Computed values

| crystal | system | functional | remark | log10 of the uptake rate ratio of Mo(110) to Si<sub>3</sub>N<sub>4</sub> at 150 °C | log10 of the uptake rate ratio of Mo(110) to Si<sub>3</sub>N<sub>4</sub> at 250 °C | log10 of the uptake rate ratio of Mo(110) to Si<sub>3</sub>N<sub>4</sub> at 350 °C |
|---|---|---|---|---|---|---|
| bare Mo(110) against amorphous Si<sub>3</sub>N<sub>4</sub> having 4.3 NH<sub>2</sub> and 4.3 NH sites per nm² | initial uptake of bis(acetylacetonato)dioxomolybdenum after the inhibitor bis(dimethylamino)dimethylsilane (100 Pa; a full layer wherever it stays), precursor at 10 Pa | transition-state theory on rev-vdW-DF2//r2SCAN+rVV10 (no better than guessing on published processes) | this method missed its lab check on sticking probabilities; first steps on ideal surfaces, not a film's selectivity; one patch of a glass that a learned potential made; the slab has a lower form; this approach missed its lab check on selectivity; uptake on Mo(110) may be too high; uptake on Si3N4 may be too low | -4.4 | -4.0 | -3.7 |